DFT results

trigonal ordered Mg<sub>0.25</sub>Hg<sub>0.75</sub>Se<sub>0.25</sub>Te<sub>0.75</sub> in P3m1 | GGA-PBEsol | formation energy per atom -0.31 eV/atom
Pd2GeSi in Pmc21 | GGA-PBEsol | DOS within ~0.2 eV of E<sub>F</sub> 0.282 states/eV per atom
tetragonal Fe<sub>6</sub>Co<sub>2</sub>MnNi in I4mm, ordered I4mm structure with 71% unlike-atom pairs | GGA-PBEsol | formation energy per atom 0.04 eV/atom
tetragonal Hg<sub>2</sub>Mg<sub>5</sub>S<sub>7</sub> in I-4m2 | GGA-PBEsol | hole effective mass (harmonic mean over directions) 0.650 mₑ | isotropic shear modulus μ (Hill approximation) 17.24 GPa | E<sub>VRH</sub> 47.07 GPa | elastic tensor component C<sub>11</sub> 87.79 GPa | elastic tensor component C<sub>12</sub> 36.70 GPa
rhombohedral AuGaSe<sub>2</sub> in R-3m | r2SCAN meta-GGA | elastic tensor component C<sub>33</sub> 261.6 GPa | elastic tensor component C<sub>44</sub> 4.59 GPa | Poisson's ratio ν<sub>H</sub> in the Hill approximation 0.392
KBiZr2O6 in R3 | MACE-MPA-0 (machine-learned potential) | incompressibility 95 GPa
tetragonal niobium(II) oxide in P4/nmm, with the lattice vectors of VO | OFR2 | computed electronic band gap 0.00 eV; vs expt.: unstrained NbO (NaCl type, Pm-3m): band gap = 0 eV (a metal, no gap)
Au7Cu in Fmmm | EAM (force field) (remark: without LO-TO splitting) | maximum zone-center phonon frequency (no LO-TO splitting) 141 1/cm
monoclinic Co<sub>3</sub>Cu<sub>8</sub> in C2/m | SevenNet-l3i5 (machine-learned potential) (remark: without LO-TO splitting) | maximum zone-center phonon frequency (no LO-TO splitting) 279 1/cm
tetragonal Cr<sub>2</sub>MoCu<sub>12</sub> in I4/m | MVS | DOS within ~0.4 eV of E<sub>F</sub> 0.492 states/eV per atom | DOS spin polarization near E<sub>F</sub> 40.28 % | largest atomic spin magnetic moment 3.587 μ_B
HfNi4S4 in I-42m | PET-OMat-S (machine-learned potential) | formation energy per atom -0.49 eV/atom
trigonal Sb<sub>2</sub>AlNAs<sub>2</sub> in P-3m1 | GGA-PBEsol | formation energy per atom 0.22 eV/atom